r²SCAN predicts that LuOsPd in P-1 has a formation energy per atom of -0.59 eV per atom. r2SCAN+rVV10 predicts that LaNbO3 in P21 has a net magnetic moment μ of 0.00 μ_B/atom. the learned potential PET-MAD, at its own relaxed structure and not DFT's predicts that AlO in P2_1/m has an equilibrium volume predicted by a machine-learned interatomic potential of 12.29 Å³/atom, a MLFF-predicted E_form after MLFF relaxation of -2.580 eV per atom and a ML-potential decomposition energy (negative if stable, all structures relaxed with the same potential) of 173 meV per atom. r²SCAN gives CuCd2AlSe4 in I-42m a density of 5.24 g/cm^3, an energy above the convex hull of competing phases of 15 meV per atom and an atomization energy per atom of 3.21 eV per atom. r2SCAN+rVV10 gives Ir2AgZn6Al in R-3m a density of 10.91 g/cm^3, an energy above the convex hull of competing phases of 122 meV per atom, an atomization energy per atom of 3.45 eV per atom and a density of states at the Fermi level of 0.26 per eV per atom. r²SCAN predicts that ZnGa2SiAs4 in I-42m has a net magnetic moment μ of 0.00 μ_B/atom. r2SCAN+rVV10 gives Zn3AlAs3 in C2/m a formation energy per atom of -0.30 eV per atom. r2SCAN+rVV10 predicts that GeSeS3 in Pc has a formation energy per atom of -0.21 eV per atom. r2SCAN+U predicts that AgCo2O4 in P2/m has an atomic volume of 12.0 Å³/atom. r²SCAN gives SrFe5P3 in Cmcm a net magnetic moment μ of 0.00 μ_B/atom. r²SCAN predicts that IrV2O6 in Cmmm has a B_0 of 256 GPa. r²SCAN predicts that GeW2O6 in Pmc2_1 has a density of 7.61 g/cm^3, an energy above the convex hull of competing phases of 146 meV per atom, an atomization energy per atom of 6.02 eV per atom and a density of states at the Fermi level of 0.31 per eV per atom. r²SCAN predicts that the (0001) surface of V3Mn2C4 in P-3m1 has a surface energy σ of 1.64 J m⁻². r²SCAN gives CoNi2B2 in Pnnm a computed E_gap of 0.00 eV. r²SCAN predicts that TiNb3B8 in P6/mmm has a computed E_gap of 0.00 eV. r²SCAN gives ReFe4 in I4/mmm a site magnetic moment (max.) of 2.79 μB, a volume magnetization μ_0M of 1.88 T, a magnitude of the spin polarization at the Fermi level of 8 % and an energy gain of the FM state over the most stable alternative spin configuration of 35 meV per magnetic atom.